Computed values

When NS2 (Im-3, cubic) is calculated with HSE06+D3(BJ), the calculated band gap is 0.82 eV. We ran DFT (PBEsol) on V2Ni (Fmmm, orthorhombic) (+2% biaxial strain in the (010) plane) and found that its calculated band gap is 0.00 eV. We ran HSE12 on Sc3AlC (P63/mmc, hexagonal) and found that its calculated band gap is 0.00 eV. We ran evGW@r2SCAN on zincblende cadmium sulphide (+3% shear strain between [110] and [001]) and found that its calculated band gap is 2.42 eV. When unstrained CdS (zincblende, F-43m) is measured, the band gap is 2.4 eV (300 K, direct).